DFT-HSE06 gives a N-site vacancy in aluminum nitride (total magnetization (μB): 0 for q = +3, 1 for q = +2) (remark: such barriers missed their lab check, and real ones can be far lower) a classical capture barrier from the configuration-coordinate curves (hole capture at charge +2) of 0.02 eV and a Marcus capture barrier (hole capture at charge +2) of 0.02 eV.
ωB97X-D3(BJ) gives gaseous GaCl2 (name: gallium dichloride) a zero-point energy of 0.058 eV.
PBEsol ΔSCF on r²SCAN+rVV10 geometries predicts that a Si atom (in Cl3Si; bonded to 3 Cl, and to Rh of the surface) of reacted SiCl4 (split into Cl3Si (on Rh) and Cl (on Rh)) on clean Rh(111) (surface coverage 1.01 nm⁻²) (remark: its lab check passed, but had no case like this; other products may be lower) has a core-level Si 2p3/2 binding energy (from the Fermi level, calibrated to one measured line) of 101.38 eV.
transition-state theory on HSE06-D3(BJ)//r²SCAN+rVV10 predicts that the reaction O-H* + MoCl5 → O-MoCl4* + HCl on β-Si₃N₄(0001) surface with OH and NH densities of 6.0 and 6.0 nm⁻², respectively (1.50 nm² slab cell, gas phase at 10 Pa) (remark: r2SCAN+rVV10 missed its lab check on sticking probabilities; a higher saddle may lie on the way; includes a surface proton's move; the slab has a lower form) has a Arrhenius activation energy of the reaction from the adsorbed state (250 °C) of 1.65 eV and a log10 of the rate constant of the reaction from the adsorbed state in s⁻¹ (250 °C) of -2.7.
DFT-r2SCAN gives Ru incorporated on the W sublattice in monoclinic tungsten(VI) oxide in P2₁/c (remark: the spin is unsure) a local moment on the Ru atom (charge 0, in its PAW sphere) of 1.12 μB, a local moment on the Ru atom (charge -1, in its PAW sphere) of 1.73 μB and a local moment on the Ru atom (charge -2, in its PAW sphere) of 1.27 μB.
DFT-r2SCAN gives La- and Mo-codoped o-HfO₂ (Pca2₁), La at 6.25% and Mo at 3.12% of the cation sublattice (mechanically free, single SQS configuration Hf₂₉La₂MoO₆₄, uniform polarization flip, spacer layers turn polar and polar layers turn into spacers) (remark: not checked against measurements) an energy of the reversed state relative to the start, with the dopants left in place of 5.4 meV per formula unit and a spontaneous polarization (half the charge switched along c) of 49.6 μC/cm².
PBE0-D3(BJ)//ωB97X-D3(BJ) predicts that gaseous CF3CO (name: trifluoroacetyl radical) (remark: not checked against measurements) has a vertical ionization energy of 10.17 eV, a vertical electron affinity of 0.82 eV and an anion vertical detachment energy of 1.91 eV.
LDA on r²SCAN+rVV10 geometries predicts that a shorted metal-ferroelectric-metal structure of Pca2_1 Hf₀.₅Zr₀.₅O₂(111) with Ru(0001) as top and bottom electrodes (abrupt monodomain MFM stack, ordered alloy of 6 cation layers, hcp Ru strained to the ferroelectric's lattice, P with respect to cubic fluorite) (remark: the same calculation in r2SCAN+rVV10 missed its lab check; includes any change in the interface's bonding) has a change in the electron barrier on polarization switching (pointing away from the electrode minus toward it) of -0.18 eV.
RPBE//rev-vdW-DF2 predicts that an adlayer of dmbd on Ru/Si-terminated CsCl-type RuSi(110) (0.97 nm² cell, dmbd: 2,3-dimethylbutadiene) (remark: not checked against measurements; a forced packing, past saturation) has a mean adsorption energy per adsorbate (negative if bound) (4.1 per nm²) of 1.66 eV.
DFT-r2SCAN predicts that an O atom (bonded to 1 Ga and 3 Zn; 2.90 Å from the defect) at an O vacancy holding one H (charge +1; as H on metal; the missing O was bonded to 4 Zn; nearest metals Zn at 1.7 Å, Zn at 2.1 Å, Zn at 2.7 Å, Zn at 2.7 Å and Ga at 3.2 Å) in amorphous Ga-Zn-O with Ga:Zn = 1:5 (remark: not checked against measurements; a learned potential made the glass; without the cell's charged background, about 0.2 eV higher per unit of positive charge; with the core hole its sign may differ) has an initial-state O 1s binding-energy shift (relative to its element's mean in the defect-free film) of -0.27 eV and an initial-state O 1s binding-energy shift (relative to the same atom without the defect) of -0.02 eV.
PBEsol + Boltzmann transport with a constant mean free path gives tetragonal In₈RhLa₂ in P4/mmm (DFT-r2SCAN optimised crystal structure) (remark: the same calculation in r2SCAN missed its lab check; so anisotropic that a polycrystal's value can lie far from the mean) an apparent carrier density from the size of the mean Hall coefficient at 295 K of 2.04 ×10²² cm⁻³ and a Hall mobility at 295 K per nm of mean free path of 1.71 cm²/(V s).
RPBE//rev-vdW-DF2 predicts that the reaction NH3* + I* → NH2* + HI* on Al/Ir-terminated IrAl(110) (remark: not checked against measurements) has a reaction energy (each species adsorbed separately) of 1.67 eV.